Formula & Symmetry & Case & Functional & Remark & Metastable transition level above valence band (-1/-2) [eV] \\
\hline
baddeleyite (ZrO$_{2}$) & - & Ca–Hf complex ($\mathrm{Ca_{Zr}}$–$\mathrm{Hf_{Zr}}$) & r²SCAN & - & 0.21 \\
C & Fd-3m & Sn–Sn complex ($\mathrm{Sn_{C}}$–$\mathrm{Sn_{C}}$) & r²SCAN & Sn_C–Sn_C(-2) may not be converged & 3.71 \\